## BaLaCu<sub>2</sub>Ge<sub>2</sub> [P-3m1, no. 164]
r²SCAN results
resistivity from phonons at 300 K (in the basal plane): 24.14 μΩ cm
resistivity from phonons at 300 K (along c): 313.5 μΩ cm
electron-phonon coupling constant λ: 0.313
electrons' mean free path at 300 K: 7.687 nm